According to r2SCAN, Y4HfN5 (Immm) (remark: 100% if the elements aren't told apart) has a fraction of the Wulff shape covered by the predominant {hkl} family of 66 %.

According to r2SCAN, CsCo3O6 (No. 63) has a fraction of the Wulff shape covered by the predominant {hkl} family of 50 % and a flatness of the crystal's equilibrium form of 2.18.

According to r2SCAN+rVV10, Mn5Co3 (No. 65) (remark: 44% if the elements aren't told apart) has a fraction of the Wulff shape covered by the predominant {hkl} family of 28 %.

At the r2SCAN level, Ca3Y4S8 (No. 12) (remark: 100% if the elements aren't told apart) shows a fraction of the Wulff shape covered by the predominant {hkl} family of 34 %.

According to r2SCAN, Ta3W6Mo (No. 11) (remark: 76% if the elements aren't told apart) has a fraction of the Wulff shape covered by the predominant {hkl} family of 26 %.

According to r2SCAN, Fe8Co2Si (No. 12) (remark: 38% if the elements aren't told apart) has a fraction of the Wulff shape covered by the predominant {hkl} family of 20 %.

At the r2SCAN level, Zr2ZnAl3 (No. 166) (remark: 45% if the elements aren't told apart) shows a fraction of the Wulff shape covered by the predominant {hkl} family of 24 %.

According to r2SCAN, Fe5Ni2 (No. 139) (remark: 32% if the elements aren't told apart) has a fraction of the Wulff shape covered by the predominant {hkl} family of 17 %.

According to r2SCAN, ZrMnFe (No. 38) (remark: 35% if the elements aren't told apart) has a fraction of the Wulff shape covered by the predominant {hkl} family of 23 %.

According to r2SCAN, Mn5Fe5Si6 (Amm2) (remark: 27% if the elements aren't told apart) has a fraction of the Wulff shape covered by the predominant {hkl} family of 18 %.

According to r2SCAN, YRh3In2 (P-3m1) (remark: 94% if the elements aren't told apart) has a fraction of the Wulff shape covered by the predominant {hkl} family of 49 %.

According to r2SCAN, orthorhombic Cu2GeSe3 (No. 44) (remark: 44% if the elements aren't told apart) has a fraction of the Wulff shape covered by the predominant {hkl} family of 34 %.

According to r2SCAN+rVV10, CuHgInTe3 (No. 8) (remark: 45% if the elements aren't told apart) has a fraction of the Wulff shape covered by the predominant {hkl} family of 24 %.

According to PBEsol, YZr2N3 (No. 139) (remark: 100% if the elements aren't told apart) has a fraction of the Wulff shape covered by the predominant {hkl} family of 67 %.

At the r2SCAN level, Fe2Co3Al (No. 164) (remark: 60% if the elements aren't told apart) shows a fraction of the Wulff shape covered by the predominant {hkl} family of 31 %.

According to r2SCAN, Hf4CN (No. 74) (remark: 79% if the elements aren't told apart) has a fraction of the Wulff shape covered by the predominant {hkl} family of 53 %.

According to r2SCAN, Y4Zn3Al (No. 47) (remark: 59% if the elements aren't told apart) has a fraction of the Wulff shape covered by the predominant {hkl} family of 35 %.

According to r2SCAN+rVV10, La4Sb2Te (No. 122) (remark: 41% if the elements aren't told apart) has a fraction of the Wulff shape covered by the predominant {hkl} family of 18 %.

According to r2SCAN, FeCo4Ni7 (No. 2) (remark: 73% if the elements aren't told apart) has a fraction of the Wulff shape covered by the predominant {hkl} family of 19 %.

According to r2SCAN+rVV10, Mg3Rh2Cu (No. 164) (remark: 57% if the elements aren't told apart) has a fraction of the Wulff shape covered by the predominant {hkl} family of 31 %.

At the r2SCAN level, Nb4W5 (No. 139) (remark: 71% if the elements aren't told apart) shows a fraction of the Wulff shape covered by the predominant {hkl} family of 38 %.

At the r2SCAN+rVV10 level, ZnBe2Se3 (Cc) shows a fraction of the Wulff shape covered by the predominant {hkl} family of 33 % and a Wulff shape sphericity Ψ of 0.905.

According to r2SCAN, TiW7 (P4/mmm) (remark: 55% if the elements aren't told apart) has a fraction of the Wulff shape covered by the predominant {hkl} family of 35.5 %.

At the r2SCAN+rVV10 level, Sc4AsS3 (No. 139) (remark: 100% if the elements aren't told apart) shows a fraction of the Wulff shape covered by the predominant {hkl} family of 66 %.